Al4SbAs3 [Pm-3m] by PBEsol → theoretical band-gap energy 0.00 eV
HfGeS₂ [#166], on the lattice of HfSnS2 by r2SCAN+SOC → theoretical band-gap energy 0.00 eV